Simulation summary

Compound & Space group & Case & Theory & Result \\
\hline
NiCuZnGa & F-43m & (110) surface, slab: large & RPBE & adsorption energy of H by RPBE -0.13 eV; adsorption energy of S by RPBE -1.09 eV; adsorption energy of H less that of S by RPBE 0.96 eV \\
LiRhCdSn & F-43m & - & RPBE & adsorption energy of H by RPBE -0.09 eV \\